First-principles data

When HfSnSiGeO8 [I-4m2, #119] is calculated with DFT (LDA), the calculated band gap is 2.5 eV.